First-principles data

* cubic CdS (space group F-43m): a fit to the RPA's screening (on r²SCAN's bands) inverse screening length μ 1.23 Å⁻¹